Simulation summary

CH3CH2C adsorbate on the Si termination of TiSi(210) (axis convention b < c < a) by rev-vdW-DF2 -> shortest C-Si distance (adsorbate C, surface Si) 1.91 Å, shortest C-Ti distance (adsorbate C, surface Ti) 2.05 Å, shortest H-Ti distance (adsorbate H, surface Ti) 2.04 Å, largest C-C bond length inside the adsorbate 1.53 Å, longest carbon-hydrogen bond length in the adsorbate 1.17 Å